With PET-OMat-S (machine-learned potential), we obtain for a freestanding sheet of 2H-vanadium ditelluride (#194) (4 layers) (remark: doubtful: it includes the strain energy of another functional's geometry) a cleavage energy of -0.02 J/m2.
Calculations on a sheet of hexagonal GaTe (P63/mmc) (2 layers) with PBE+D3(BJ) yield a cleavage energy of 0.31 J/m2.